Computed values

a hydrogen-like model (on r2SCAN+rVV10's band mass) predicts that Sb replacing Te (Sb_Te) in SnGe7Te8 (space group R3m, no. 160) (remark: a hydrogen-like estimate) has an acceptor CTL w.r.t. VBM of 0.00 eV and a deepest defect level measured from the nearest band edge of 0.00 eV.

r2SCAN+rVV10, against HSE06's band edges gives interstitial F (F_i) in hexafluoroethane (C2F6) (space group C2/m, no. 12) an acceptor CTL w.r.t. VBM of 5.48 eV and a deepest defect level measured from the nearest band edge of 5.48 eV.

a hydrogen-like model (on r2SCAN's band mass) gives a Cu vacancy (V_Cu) in Ag3Cu3P2S8 (space group P1, no. 1) (remark: a hydrogen-like estimate) an acceptor CTL w.r.t. VBM of 0.13 eV and a deepest defect level measured from the nearest band edge of 0.13 eV.

r2SCAN, against HSE06's band edges gives Na replacing Mg (Na_Mg) in Mg3CdS4 (space group P-43m, no. 215) an acceptor CTL w.r.t. VBM of 1.15 eV, a deepest defect level measured from the nearest band edge of 1.15 eV, a defect-related photoluminescence (PL) peak energy of 2.00 eV and a classical energy barrier to non-radiative capture at the defect of 1.63 eV.